Formula	Symmetry	System	Theory	Remark	Result
H2AlCl5	P1	-	HSE06+D3(BJ)	doubtful	direction-averaged hole mass mh (harmonic mean) 5.270 mₑ
Ge1 Ir1 Pt1 Si1	Pmc2₁	-	GGA-PBEsol	-	ΔHf -0.6 eV/atom
Mo2 Nb1 V1	Fm3̄m	-	PET-OMAD-S (machine-learned potential)	-	ΔHf -0.1 eV/atom
Al2 N1 P1	P4̄m2	uniaxial [100] strain of -1.6%	GGA-PBEsol	doubtful	λ 0.226; electronic mean free path at T = 300 K 20.79 nm